When ZrTe3 (space group Cmcm) is calculated with vdW-DF3-opt2, the formation energy is -0.56 eV/atom.
When Sn2SCl2 (space group Pnma) is calculated with DFT-r2SCAN, the formation energy is -0.86 eV/atom.
When hexagonal LiSrN (space group P-6m2, #187) is calculated with r2SCAN+rVV10, the formation energy is -0.51 eV/atom.
When wurtzite zinc oxide is calculated with r2SCAN+rVV10, the formation energy is -1.67 eV/atom. As measured, it has a formation enthalpy of -83.17 kcal/mol (powder, 298 K, inactive, BET 0.5 m2/g).
We ran DFT-r2SCAN on hexagonal ScIrSn (space group P-62m, #189) and found that its formation energy is -0.86 eV/atom.
When KCeIO6 (space group P312) is calculated with r2SCAN+rVV10, the formation energy is -1.72 eV/atom.
We ran DFT-PBEsol on rhombohedral PbBi<sub>2</sub>S<sub>4</sub> (space group R-3m, #166) and found that its formation energy is -0.42 eV/atom.
We ran r2SCAN+rVV10 on LaPSe2S2 (space group Pnnm) and found that its formation energy is -1.19 eV/atom.
When orthorhombic Ca<sub>4</sub>IrN<sub>3</sub> (space group Amm2, #38) is calculated with r2SCAN+rVV10, the formation energy is -0.85 eV/atom.
We ran DFT-r2SCAN on orthorhombic YMgCdIn (space group Pmmm, #47) and found that its formation energy is -0.40 eV/atom.
We ran DFT-r2SCAN on hexagonal LuPdAl (space group P-62m, #189) and found that its formation energy is -0.90 eV/atom.
We ran DFT-r2SCAN on rhombohedral GaCr<sub>3</sub>S<sub>6</sub> (space group R3, #146) and found that its formation energy is -0.93 eV/atom.
We ran DFT (LDA) on monoclinic Rb<sub>2</sub>K(TeO<sub>3</sub>)F (space group Cm, #8) and found that its formation energy is -2.00 eV/atom.
When monoclinic LiBaInAs<sub>2</sub> (space group P2<sub>1</sub>/c, #14) is calculated with r2SCAN+rVV10, the formation energy is -0.98 eV/atom.
When rhombohedral Ca<sub>2</sub>ScTaO<sub>6</sub> (space group R3, #146) is calculated with DFT-r2SCAN, the formation energy is -3.48 eV/atom.
When NaBeSb (space group P63/mmc) is calculated with DFT-r2SCAN, the formation energy is -0.30 eV/atom.
When CaMgBr4 (space group R-3m) is calculated with r2SCAN+rVV10, the formation energy is -1.98 eV/atom.
When orthorhombic Rb<sub>2</sub>Pd<sub>3</sub>Te<sub>4</sub> (space group Fddd, #70) is calculated with DFT-r2SCAN, the formation energy is -0.73 eV/atom.
We ran DFT-r2SCAN on cubic Ca<sub>3</sub>La<sub>2</sub>Ge<sub>3</sub>O<sub>12</sub> (space group Ia-3d, #230) and found that its formation energy is -2.80 eV/atom.
We ran DFT-r2SCAN on monoclinic LiCaFeAs<sub>2</sub> (space group P2/m, #10) and found that its formation energy is -0.80 eV/atom.
When tetragonal AlVO<sub>4</sub> (aluminum vanadate) (space group I-4, #82) is calculated with DFT-r2SCAN, the formation energy is -2.82 eV/atom.
We ran rev-vdW-DF2 on tetragonal AcBiTe (space group P4/nmm, #129) and found that its formation energy is -1.25 eV/atom.
When monoclinic LiBrF<sub>2</sub> (space group C2, #5) is calculated with DFT-r2SCAN, the formation energy is -1.79 eV/atom.
When Ba3Al2N4 (space group Pnna) is calculated with DFT-r2SCAN, the formation energy is -1.12 eV/atom.
When monoclinic Na<sub>7</sub>(HPO<sub>4</sub>)<sub>2</sub>(PO<sub>4</sub>) (space group Pc, #7) is calculated with DFT-r2SCAN, the formation energy is -2.20 eV/atom.
We ran r2SCAN+rVV10 on rhombohedral Ag<sub>3</sub>TeI (space group R3, #146) and found that its formation energy is -0.13 eV/atom.
When trigonal Nb<sub>3</sub>C<sub>2</sub>S<sub>2</sub> (space group P-3m1, #164) is calculated with DFT-r2SCAN, the formation energy is -0.87 eV/atom.
We ran DFT-r2SCAN on pyrochlore neodymium hafnate and found that its formation energy is -3.80 eV/atom.
We ran r2SCAN+rVV10 on rhombohedral ScAlBr<sub>6</sub> (space group R3, #146) and found that its formation energy is -1.59 eV/atom.
When hexagonal BaCuP (space group P-6m2, #187) is calculated with DFT-r2SCAN, the formation energy is -0.89 eV/atom.
When hexagonal Pd<sub>2</sub>BiTe (space group P-6m2, #187) is calculated with DFT-r2SCAN, the formation energy is -0.35 eV/atom.
When orthorhombic LiCa<sub>3</sub>NbN<sub>4</sub> (space group Pnna, #52) is calculated with r2SCANh, the formation energy is -1.20 eV/atom.